{"formula": "Ni2Pt2Al5Si3", "sg": "Fmm2", "xc": "DFT (LDA)", "remark": "doubtful: it includes the strain energy of another functional's geometry", "energy of mixing from NiPtAl4 and NiPtSi4 in the P4/mmm structure [meV/atom]": -82.53}